DFT results

La3IrNi2Sn3 (P-62m, no. 189) by HSE06 (remark: doubtful: it includes the strain energy of another functional's geometry) → formation enthalpy -0.8 eV atom⁻¹